Crystal  Space group  System  Functional  Remark  ω_max(Γ) [1/cm]
Ba5Te3SSe  Cm  -  DFT-r2SCAN  without LO-TO splitting  167
AgAlS2  P3m1  +1% biaxial strain in the (10-10) plane  DFT-PBEsol  without LO-TO splitting  440
Ba3La  #225  -  AM05  without LO-TO splitting  75
ScIn3O6  R3  -  DFT-r2SCAN  without LO-TO splitting  622